Compound, Symmetry, System, Method, Length of the most stretched Ru–Si bond at 0% shear strain [angstrom], Length of the most stretched Ru–Si bond at 1.4% shear strain [angstrom], Length of the most stretched Ru–Si bond at 3.5% shear strain [angstrom], Length of the most stretched Ru–Si bond at 7% shear strain [angstrom], Length of the most stretched Ru–Si bond at 10.5% shear strain [angstrom]
RuSi, Pm-3m, "in shear on (112) along [11-1], other stresses relaxed", r2SCAN, 2.523, 2.542, 2.572, 2.626, 2.686